hydroxylated hexagonal La₂O₃(0001) (10.0 OH/nm²), reaction SiMe3(NMe2) → SiMe3* + NMe2* (with further changes of bonds; SiMe3(NMe2) = (dimethylamino)trimethylsilane), 1.20 nm² cell, gas at 10 Pa
functional: transition-state theory on optB88-vdW//r2SCAN+rVV10
remark: r2SCAN+rVV10 missed its lab check on sticking probabilities; other bonds change too; the slab has a lower form; the surface has many forms, and lower ones may exist; with estimated vibrations
log10 of the site-normalized net reaction rate in s⁻¹ at 150 °C, with competing channels neglected: -7.2
log10 of the site-normalized net reaction rate in s⁻¹ at 250 °C, with competing channels neglected: -6.5
log10 of the site-normalized net reaction rate in s⁻¹ at 350 °C, with competing channels neglected: -6.0
log10 of the site-normalized net reaction rate in s⁻¹ at 450 °C, with competing channels neglected: -5.6

amorphous Si3N4 with 4.3 NH2 and 4.3 NH per nm², reaction W(CO)6 → W(CO)5* + CO, 1.16 nm² cell
functional: r2SCAN+rVV10
remark: one patch of a glass that a learned potential made; the slab has a lower form
q_B(reacting N, TS) from Bader charge analysis: -1.53 e
q_B(reacting W, TS) from Bader charge analysis: 1.67 e
q_B(reacting C, TS) from Bader charge analysis: 1.07 e

gas-phase reaction [Be(OMe)2]2 → 2 Be(OMe)2
functional: a collision-limit estimate on ωB97M-V//PBE0-D3(BJ)
remark: not checked against measurements
upper bound on log10(k∞/s⁻¹) at 200 °C: -3.6
upper bound on log10(k∞/s⁻¹) at 300 °C: 0.8
upper bound on log10(k∞/s⁻¹) at 400 °C: 3.8

the Σ19 (331)[1-10] symmetric tilt grain boundary in fcc Al
functional: RPBE
remark: not checked against measurements
work of separation (W_sep): 1.32 J/m²

amorphous 2:1:1 indium-gallium-zinc oxide, O atom (bonded to 2 In, 1 Ga and 1 Zn at 1.87 to 2.54 Å), defect-free, quenched sample 3
functional: DFT (r2SCAN)
remark: such values missed their lab check; a learned potential made the glass
NQCC C_Q for ¹⁷O: 3.41 MHz
EFG asymmetry parameter η: 0.71

alpha-germanium, As substitutional next to a B substitutional, at the measured lattice, charge 0, atom: Ge with 3 Ge at 2.45 to 2.47 Å and 1 As at 2.52 Å, 2.5 Å from the defect
functional: r2SCAN ΔSCF
remark: such values missed their lab check; one k-point can split like atoms by about 0.3 eV
Ge 2p core-electron binding energy shift (ΔCEBE) relative to the pristine lattice: 0.31 eV
initial-state Ge 2p binding-energy shift with respect to the pristine crystal: 0.30 eV
final-state relaxation contribution to the Ge 2p BE shift from the perfect-lattice value: 0.01 eV

reaction Mo(C6H6)2* → Mo(cyclo[CCHCHCHCHCH])(C6H6)* + H* on Mo(110) precovered with 11.4 O per nm², 1.75 nm² cell
functional: RPBE//rev-vdW-DF2
remark: this method puts whole depositions too far uphill; includes a transfer of charge that depends on the cell, and is probably overstated; the layer rearranges into a higher form than its reference, and a lower one may exist; the layer has a lower arrangement that the search missed
energy change of the surface reaction, each species adsorbed on its own: 0.66 eV

C11b MoSi2(110) / 2 atomic planes of rock-salt TiN(001) / C11b MoSi2(110) junction, listed from the bottom up, matched at 6:12:6 surface cells, strained by up to 2.5%, each crystal's close-packed rows turned from the last one's by 3° then 3°
functional: DFT-PBEsol
remark: the same calculation in r2SCAN missed its lab check; an idealized interface
work of adhesion at the upper TiN/MoSi₂ interface: 1.55 J/m²

the gas-phase dissociative ionization e⁻ + W(CO)2(PH3) → W(CO)2 + PH3⁺ + 2 e⁻
functional: CCSD(T)//ωB97X-D3(BJ)
remark: not checked against measurements; some of this molecule's thresholds have a large triples correction
minimum energy thermochemically required for the reaction at 0 K: 11.89 eV

OSG (SiCOH) with two methyl groups per three Si atoms (modeled as Si₂₇C₁₈O₄₅H₅₄), reaction Si-CH3 + H2O → Si-OH + CH4 of one molecule with one Si-CH3 bond, at one 1.84 Å bond picked as typical, with the attacked Si bonded to 3 O and 1 C, and the leaving C to 3 H and 1 Si at angles of 109°, 110° and 113° to the bond, with the molecule beside it, before it reacts
functional: r2SCAN+rVV10
remark: the glass is a bond-switching model
Si–C distance (attacked atom to leaving atom): 1.84 Å
interatomic distance from the attacked Si center to the O of the reacting molecule: 3.39 Å
separation of the migrating hydrogen from the molecule-derived oxygen: 0.97 Å
r(leaving C···transferred H): 3.98 Å

La4B4Cl5 (C2/m), r2SCAN structure, axes b < c < a
functional: HSE06 + Boltzmann transport with a constant mean free path
remark: the same calculation in r2SCAN missed its lab check; may not be converged; so anisotropic that a polycrystal's value can lie far from the mean; numerically unsure, as it hardly conducts in one direction
ordinary R_H at 295 K (low-field limit, directional average, negative if electron-like): 143 ×10⁻¹⁰ m³/C

the aqueous cleavage of the Si-Si bond of SiH(OH)-SiH2 in the ring SiH(OH)(SiH2)4 (a cluster model of amorphous silicon) by water, 3 further explicit waters, in pure water, direct path with no adduct
functional: LC-ωPBE-D3(BJ)/SMD//B3LYP-D4
remark: this method missed its lab check
G(reactant complex) − G(separated reactants) at 25 °C: 11.0 kJ/mol
free energy of the first transition state (Si–O bond formation, Si–Si bond breaking and hydrogen transfer) with respect to the isolated reactants at 25 °C: 100.3 kJ/mol
G(intermediate) − G(separated reactants) at 25 °C (bond broken, new group on the center): 76.6 kJ/mol
ΔG(separated reactants → TS2) at 25 °C with 2 H transfers in TS2: 78.9 kJ/mol
Gibbs energy ΔG of the post-reactive complex relative to the reactants at infinite separation (25 °C): -79.9 kJ/mol

wurtzite GaN (P63mc), Ge on Ga's site next to interstitial H, net spin 1 μB at charge +1 and 0 μB at charge 0, in a metastable form at charge +1
functional: DD-r2SCAN
remark: one charge is never the lowest (negative U); the pair isn't bound at some charges; such values missed their lab check
ΔE_rel at q = +1, initial geometry q = 0: 1.05 eV
Huang–Rhys factor on the q = +1 potential energy surface, starting from the q = 0 structure: 25
effective phonon frequency ħΩ for charge state +1 in the +1/0 configuration coordinate diagram: 38 meV
ΔE_rel at q = 0, initial geometry q = +1: 1.32 eV
Huang–Rhys factor on the q = 0 potential energy surface, starting from the q = +1 structure: 25
effective phonon frequency ħΩ for charge state 0 in the +1/0 configuration coordinate diagram: 50 meV

wurtzite AlN (P63mc), N on Al's site, charge +2, C3v symmetry, atom: the defect's N, with 4 N as neighbours
functional: PBEsol at r2SCAN's lattice
highest single-atom vibrational wavenumber with all other atoms frozen: 648 cm^-1

InGaZnO4 (P2/m), vacancy of Ga next to a vacancy of O, Ga and Zn ordered in rows, charge -1, on the O site with 2 Ga at 1.88 to 2.15 Å and 2 Zn at 1.97 Å, atom: O with 1 Ga at 1.79 Å and 2 Zn at 1.88 to 2.02 Å, 2.2 Å from the defect
functional: HSE06 ΔSCF on r2SCAN geometries
remark: such values missed their lab check
O 1s core-level shift relative to the same site in the perfect crystal: -1.71 eV
O 1s binding energy minus its site-averaged value in the defect-free lattice: -1.44 eV

CH₃O adlayer on the Mo/Si-terminated (110) surface of tetragonal MoSi₂, 1.25 nm² cell
functional: rev-vdW-DF2
remark: the surface itself rearranges; at best metastable in rev-vdW-DF2; may be far too high, as forms that rebuild the surface were set aside
Φ at 11.2 adsorbates per nm²: 2.82 eV
average Bader charge per adsorbate at a coverage of 11.2 nm⁻²: -0.77 e
Φ at 12.8 adsorbates per nm²: 3.08 eV
average Bader charge per adsorbate at a coverage of 12.8 nm⁻²: -0.75 e

an isolated pair of neutral F and Ir atoms, lowest electronic state found, relative to the separate atoms
functional: scalar-relativistic CCSD(T)
remark: not checked against measurements
energy relative to the separated atoms at R = 0.6 Å: 549.3 eV
energy relative to the separated atoms at R = 0.7 Å: 304.3 eV

gaseous MgFCl, name: chlorofluoromagnesium
functional: ωB97M-V//ωB97X-D3(BJ)
vertical ionization energy: 11.87 eV

aqueous conversion of [MoF2(OH)2(H2O)2] (distorted octahedral, triplet) to [MoF2(OH)2(H2O)] (trigonal bipyramidal, triplet), balanced by liquid water
functional: r2SCAN-D4/SMD//B3LYP-D4 with no outer waters
remark: not checked against measurements
standard Gibbs energy change (ΔG°, 25 °C): 7.9 kJ/mol

polar orthorhombic (Pca21) HfO2 with Si on 12.5% of the cation sites, with the dopants filling adjacent cation planes in turn, normal to the polar phase's a axis, stress-free, Hf28Si4O64 cell, uniform polarization reversal with the polar and spacer layers swapping roles
functional: HSE06 on r2SCAN+rVV10 geometries
calculated VBM–CBM gap (at the transition state): 5.89 eV

monoclinic hafnium oxide (P2₁/c), Fe interstitial migration, path: the lowest for long-range travel within one plane, charge 0
functional: hybrid DFT (HSE06)
remark: not checked against measurements
migration energy: 2.49 eV
ΔV_m (> 0 if the migration barrier rises under compression): 7.3 Å³

aqueous NbO(OH)₂-ONbO(OH)₂ + H₃PO₄ reaction (Nb–O cleavage, Nb₂O₅ cluster model), 3 further explicit waters, etchant at 1 mol/L, a path on which the metal first binds the new group
functional: LC-ωPBE-D3(BJ)/SMD//B3LYP-D4
remark: this method missed its lab check; rough, as its top isn't a saddle; the metal has fewer neighbors than in many solids, so may react far more easily than its film; the metal may hold too few waters; ωB97M-V's barriers on metals are below measured ones; forms with a further bridge, which can be much lower, were left out
free energy of activation ΔG_act (25 °C, max. rise from reactants or any prior minimum): 42.2 kJ/mol
per-bond log10 TST rate (rate in s⁻¹) for 1 M etchant at T = 25 °C: 5.4

a-InZnO (In:Zn = 1:2), O vacancy (charge +1; the missing O was bonded to 2 In and 2 Zn; nearest metals In at 2.0 Å, Zn at 2.3 Å, Zn at 2.5 Å, In at 2.7 Å and Zn at 3.2 Å)
functional: LAK on r2SCAN geometries
remark: not checked against measurements; a learned potential made the glass; it may ionize in a larger cell; this form is never the stable one in HSE06
standard deviation of the complete electron paramagnetic resonance line shape from hyperfine coupling to indium, gallium and hydrogen nuclei: 199.4 mT
RMS field spread σ_B of the whole In, Ga and H EPR hyperfine pattern about its center of gravity (largest single-nucleus contribution excluded): 9.3 mT
spin participation number divided by the number of atoms in the cell (N ≈ 160): 0.068

rock-salt zirconium nitride, r2SCAN structure
functional: HSE06 + Boltzmann transport with a constant relaxation time
remark: the same calculation in r2SCAN missed its lab check on Hall coefficients for a constant mean free path
weak-field ordinary Hall coefficient at 295 K: -1.27 ×10⁻¹⁰ m³/C